Calculated properties

IrV5 (#65), (010) facet, 6.2 Å thin film by DFT-LDA → density of states within about 0.2 eV of the Fermi level 1.500 states/eV per atom
ordered LiBiSe0.5S0.5 (#6) by r2SCAN meta-GGA → volume 26.1 Å³/atom